Calculated properties

Crystal, Case, Theory, Result
CO adsorbed on CH-precovered Ir(111) with 3.9 CH per nm², slab area 1.03 × 10⁻¹⁴ cm² per cell, rev-vdW-DF2, "d_min(C–Ir), adsorbate C to surface Ir 1.84 Å; d(C–O) in the adsorbate 1.16 Å"
Al/Ir-terminated IrAl(110) with adsorbed cyclo-CCCH₂CH₂CHCHCHCH₂, -, rev-vdW-DF2, "d_min(C–Ir), adsorbate C to surface Ir 2.11 Å; d_min(C–Al), adsorbate C to surface Al 2.14 Å; maximum C-C bond length within the adsorbate 1.55 Å"